{"compound": "3C-SiC (space group F-43m) with 1.56% of the Si atoms replaced by V (7.6×10²⁰ cm⁻³)", "system": "regular array of uncharged dopant atoms, r2SCAN-optimized cell of the undoped host, site point group -42m, spin-orbit effects omitted", "method": "LAK on r²SCAN geometries", "remark": "not checked against measurements; another form is close in energy, and other methods may prefer it", "calculated centroid of the lowest majority-spin V-d-derived gap state relative to E_VBM [eV]": 1.20, "calculated bottom of the lowest majority-spin V d level in the gap (above the valence band edge) [eV]": 1.14, "calculated top of the lowest in-gap V d level in the majority-spin channel, above the VBM [eV]": 1.25, "filling of the lowest majority-spin V d level in the forbidden gap [%]": 100, "share on V of the lowest majority-spin V d level in the gap [%]": 82}